Computed values

formula  case  functional  remark  share of the named motion in the band [%]
α-cristobalite SiO₂(101) with a single-silanol density of 4.9 nm⁻²  band of the Zr-O stretch of O bonded to Hf and Zr (mixed with the Zr-N stretch of N bonded to two C and Zr; Hf-O stretch of OH bonded to Hf and Zr; one mode per cell) at the reacting site after the step Hf-O-H* + Zr(NMe2)4 → Hf-O-Zr(NMe2)3* + HNMe2 (earlier: HfCl4 binds at O-H and loses Cl as HCl, then H2O replaces the grafted group's Cl with OH, releasing HCl (three times)), 1.6 nm² cell  r2SCAN+rVV10  the product may have lower forms; less sure, as it couples to atoms that were held  28